Computed values

1. hydroxylated m-ZrO2(-111) slab carrying 2.3 terminal OH, 2.3 bridging OH and 2.3 H2O per square nanometre, reaction O-H* + SiMe3(NMe2) → O-SiMe3* + HNMe2 (first ligand exchange), calculated in a cell of 1.33 square nanometers: RPBE//r2SCAN+rVV10 (remark: r2SCAN+rVV10 missed its lab check on barriers) activation energy, taken as the largest minimum-to-saddle rise 0.78 eV, relative energy of the TS (separated reactants = 0) 1.27 eV, reverse energy barrier, maximum climb from a local minimum to a saddle point 0.96 eV
2. 4H-SiC (P63mc) at a substitutional Tl doping level of 7.6×10²⁰/cm³ (1.56% of C lattice sites), periodic neutral impurity centers of 3m symmetry, hexagonal site with a first shell of 4 Si, pristine r2SCAN lattice vectors, non-SOC calculation: HSE06 on r2SCAN geometries (remark: not checked against measurements; another form is close in energy, and other methods may prefer it; one dopant per cell can't show mixed charge states) host-band free-carrier count per dopant 0.00
3. diamond (C), substitutional tungsten dopant, off-centre W configuration, q = +2, n_def = 1 × 10^20 cm^-3, phonon–electron scattering omitted: HSE06 (partly with r2SCAN force constants) + T-matrix and Boltzmann transport (remark: the same calculation in r2SCAN missed its lab check on dopants that give free carriers; from a small supercell, whose images affect the defect strongly) lattice thermal conductivity at 300 K with a boundary scattering length of 20 nm 57.7 W/m-K, lattice thermal conductivity at 300 K with a boundary scattering length of 100 nm 136 W/m-K, lattice thermal conductivity at 300 K with a boundary scattering length of 1000 nm 218 W/m-K
4. diamond cubic Si (Fd-3m), Zn on Si's site next to interstitial Co, charge 0, spin 1/2, about Cs symmetry, nucleus: Si with 4 Si at 2.36 to 2.39 Å and 1 Co at 2.84 Å, 2.84 Å from the atom with the most spin: HSE06 (remark: the ground state is unsure; may be spin-contaminated; the isotropic part lacks core polarization) ²⁹Si principal hyperfine coupling constant (smallest in magnitude) -17.5 MHz, intermediate-magnitude principal value of the ²⁹Si hyperfine tensor -18.5 MHz, ²⁹Si HF tensor principal value Aii (largest in magnitude) -21.4 MHz
5. 2H-MoTe2 (P6_3/mmc, No. 194), interstitial sodium atom: r2SCAN+rVV10 minimum Na–Te interatomic distance in charge state +1 2.83 angstrom
6. extra oxygen atom in an interstitial position near the boundary between Al2O3 (amorphous) and MoS2 (monolayer), distance to interface 1 = 5.5 Å, in a-Al2O3, local coordination 2 Al + 1 O at q = +1, 3 Al at q = -2: r2SCAN+rVV10 (remark: one site in one model; shallow levels aren't counted; its depth differs with its charge) energetically favoured charge state with the Fermi level at the valence-band maximum of single-layer MoS2 0.00 e, equilibrium charge state (EF at the 1L-MoS2 CBM) -2 e
7. isolated slab with 6 metal-atom layers built from bulk P21/c Hf0.5Zr0.5O2 in the (-111) orientation, Hf and Zr in alternate planes, bare, doped with 1 Ta for Hf and 1 N for O per 44 Å² cell, dopants in the middle layers: r2SCAN+rVV10 (remark: not checked against measurements) average ECN of Ta 6.2, mean Ta bond distance 2.053 angstrom, avg. Ta partial charge (Bader) 2.88 e, average cation coordination of N 4, mean N bond distance 2.160 angstrom, avg. N partial charge (Bader) -1.63 e
8. HfB2 (P6/mmm), C migration by the interstitial mechanism, in the fastest direction, within the (001) plane: r2SCAN+rVV10 + harmonic transition-state theory on rescaled r2SCAN geometries and vibrations (remark: not checked against measurements; most of the impurity would be trapped at vacancies, so a measured diffusivity would be lower) log10 diffusivity (m²/s, T = 100 °C) -24.0, log10 diffusivity (m²/s, T = 400 °C) -16.1, log10 diffusivity (m²/s, T = 800 °C) -12.4, Arrhenius activation energy Ea of diffusion at 400 °C 1.31 eV, base-10 logarithm of the Arrhenius prefactor for diffusion in m²/s at 400 °C -6.3